| compound | space group | system | method | result |
|---|---|---|---|---|
| HgCdI4 | I-4 | start: r²SCAN | GW (G0W0 from r2SCAN) | computed VBM–CBM gap 3.45 eV |
| La3CuO6 | P2/m | - | perturbation theory (r2SCAN+U) | AMSET input high-frequency relative permittivity 5.4 |
| Zr4AsN4Br2 | R-3m | - | r2SCAN+D4 | average volume per atom 17.3 Å^3/atom |
| MnFeCo4 | P3m1 | - | r2SCAN | site magnetic moment (max.) 3.37 μ_B; net magnetization 2.34 T; absolute value of the spin polarization at E_F 53 %; FM stabilisation energy against the most favourable competing order 163 meV per magnetic atom |
| LaLuSc2O6 | Pmc21 | temperature: 300 | HSE06 | largest principal value of the lattice thermal conductivity tensor at 300 K (HSE06, phonon BTE) 2.17 W m-1 K-1; HSE06-BTE average κ_lat at 300 K with no isotope scattering 1.97 W m-1 K-1; 4ph share of the total scattering rate of heat-carrying phonons at 300 K (HSE06 phonon BTE) 21.0 %; Λ at κ_cum/κ_L = 0.5 (HSE06 phonon BTE, 300 K) 21.8 nm; phonon thermal conductivity along a at 300 K from the BTE with HSE06 force constants 1.69 W m-1 K-1; lattice thermal conductivity κ_b at 300 K from HSE06 BTE calculations 2.17 W m-1 K-1 |
| BiMg2AlTe2 | P3m1 | - | r2SCAN+rVV10 | bulk modulus B 41 GPa |
| ZnNi3O4 | Pm-3m | (100) surface | r2SCAN+U | surface energy 1.06 J m-2 |
| TlAg3S2 | P-3m1 | - | r2SCAN | bulk modulus B 18 GPa |
| Bi4Ta6Nb12O13 | P4/mmm | - | PBEsol | average volume per atom 15.4 Å^3/atom |
| Sr2HgSn | Fm-3m | - | r2SCAN | computed minimum vertical gap between the valence and conduction bands 0.46 eV |
| LiAg3Ni3O8 | R-3m | temperature: 300 | Boltzmann equation in PET-MAD, on a structure that the potential relaxed and DFT didn't | orientationally averaged κ_ph at T = 300 K from the BTE with MLIP force constants 19.11 W m-1 K-1; lattice thermal conductivity along the most conductive direction at 300 K from the Boltzmann transport equation with a machine-learned potential 23.82 W m-1 K-1; LTC in the most thermally resistive direction at 300 K from the phonon Boltzmann equation with MLIP force constants 16.75 W m-1 K-1; ratio of maximum to minimum directional lattice thermal conductivity at 300 K from the Boltzmann transport equation with a machine learning interatomic potential 1.42; orientation-averaged phonon thermal conductivity at 300 K excluding phonon-isotope scattering (BTE with MLIP force constants) 19.70 W m-1 K-1; average fractional linewidth Γ/ω at T = 300 K from the phonon BTE with an ML potential 0.88 % |
| LaTiSbO6 | P312 | temperature: 300 | Boltzmann equation in PET-MAD, on a structure that the potential relaxed and DFT didn't | orientationally averaged κ_ph at T = 300 K from the BTE with MLIP force constants 5.44 W m-1 K-1; lattice thermal conductivity along the most conductive direction at 300 K from the Boltzmann transport equation with a machine-learned potential 5.75 W m-1 K-1; LTC in the most thermally resistive direction at 300 K from the phonon Boltzmann equation with MLIP force constants 4.81 W m-1 K-1; ratio of maximum to minimum directional lattice thermal conductivity at 300 K from the Boltzmann transport equation with a machine learning interatomic potential 1.20; orientation-averaged phonon thermal conductivity at 300 K excluding phonon-isotope scattering (BTE with MLIP force constants) 5.45 W m-1 K-1; average fractional linewidth Γ/ω at T = 300 K from the phonon BTE with an ML potential 1.97 % |